Computed values

Q: What does PBEsol give for a (0 1 0)-oriented ordered Mo0.75W0.25Si2 surface (space group Immm) (t_film = 7.9 Å)?
A: The theoretical band gap is 0.0 eV.

Q: What does PBE+D3 give for the V_Bi^0 defect in a sheet of bismuth selenide (Bi2Se3) (periodic cell with 35 atoms)?
A: The electron work function is 6.0 eV.